{"formula": "Ta diffusion in bulk fcc Rh", "xc": "RPBE", "remark": "the same calculation in r2SCAN missed its lab check", "migration energy of the substitutional tantalum–rhodium vacancy complex [eV]": 1.86}